germanium-I, Bi–N defect pair (Bi_Ge–N_Ge), 0 charge state, lattice parameters fixed at experimental values
functional: r²SCAN
remark: such values missed their lab check; one k-point can split like atoms by about 0.3 eV
Ge 2p core-electron binding energy shift ΔCEBE referenced to defect-free bulk (initial-state model, mean of 3 atoms at a distance of 2.5 Å from the defect centre): 0.50 eV
Ge 2p core-electron binding energy shift ΔCEBE referenced to defect-free bulk (initial-state model, mean of 3 atoms at a distance of 3.6 Å from the defect centre): -0.13 eV
Ge 2p core-electron binding energy shift ΔCEBE referenced to defect-free bulk (initial-state model, mean of 6 atoms at a distance of 3.9 Å from the defect centre): 0.14 eV
Ge 2p core-electron binding energy shift ΔCEBE referenced to defect-free bulk (initial-state model, mean of 3 atoms at a distance of 4.6 Å from the defect centre): -0.11 eV